DFT results

Calculations on the Sr-Mg-Sn compound Sr₂MgSn (No. 225) with PET-MAD-S 1.6 (machine-learned potential) yield a longitudinal speed of sound in a polycrystal of 3.448 km/s, a transverse speed of sound in a polycrystal of 2.037 km/s and an elastic Debye temperature of 208.1 K. With r²SCAN+D3(BJ), we obtain for a sheet of PbCdI4 (C2/m) (2 layers) an electron affinity of 3.74 eV. Calculations on Cd₆Te₅Se (No. 23) with BEEF-vdW (remark: doubtful: it includes the strain energy of another functional's geometry) yield an energy of mixing from CdTe and CdSe in the P3121 structure of 5.248 meV/atom. Calculations on the (0001) Al surface (No. 166) (14.0 Å film) with SCAN+rVV10 (remark: doubtful) yield a density of states within about 0.2 eV of the Fermi level of 0.404 states/eV per atom. Calculations on S substituting for Br (next to 2 Ca) in Rb2CaBr4 (C2/m) (1 in 20) with r2SCAN yield a substitution energy of 2.65 eV. With r2SCAN, we obtain for the (100) surface of PuOF (P4/nmm) (3.9 Å film) an ionization potential of 2.46 eV. With HISS, we obtain for a film with its surfaces parallel to the (100) planes of lead cadmium telluride Pb₄CdTe₅ (about 8 Å thick ({322} on the underlying cubic axes), with S for the outermost Te) an ionization potential of 5.00 eV. Calculations on a copper substitutional on titanium in Ruddlesden-Popper Sr₂TiO₄ (1 in 5) with PBEsol yield a net spin moment of the cell of 1 μB and a largest spin moment on one atom of 0.331 μB.